Simulation summary

Q: What does r2SCAN give for tetragonal YNpAs2 (space group P4/mmm, tetragonal)?
A: The Y 4d partial density of states at the Fermi level per eV per Y atom is 0.075, the Np 6d partial density of states at the Fermi level per eV per Np atom is 0.13, the Np 5f partial density of states at the Fermi level per eV per Np atom is 0.31, the As 4s partial density of states at the Fermi level per eV per As atom is 0.001 and the As 4p partial density of states at the Fermi level per eV per As atom is 0.076.

Task: estimate the r2SCAN result for monoclinic Sc6As5Te (space group C2/m, monoclinic).
Answer: Sc 3d partial density of states at the Fermi level per eV per Sc atom 0.33, As 4s partial density of states at the Fermi level per eV per As atom 0.001, As 4p partial density of states at the Fermi level per eV per As atom 0.046, Te 5s partial density of states at the Fermi level per eV per Te atom 0.001 and Te 5p partial density of states at the Fermi level per eV per Te atom 0.047

Q: What does r2SCAN give for monoclinic CrCoP2 (space group P21/m, monoclinic)?
A: The Cr 3d partial density of states at the Fermi level per eV per Cr atom is 0.67, the Co 3d partial density of states at the Fermi level per eV per Co atom is 0.80 and the P 3p partial density of states at the Fermi level per eV per P atom is 0.26.

Q: What does r2SCAN give for orthorhombic CaCu6Au6 (space group Immm, orthorhombic)?
A: The Ca 3d partial density of states at the Fermi level per eV per Ca atom is 0.23, the Cu 3d partial density of states at the Fermi level per eV per Cu atom is 0.10 and the Au 5d partial density of states at the Fermi level per eV per Au atom is 0.072.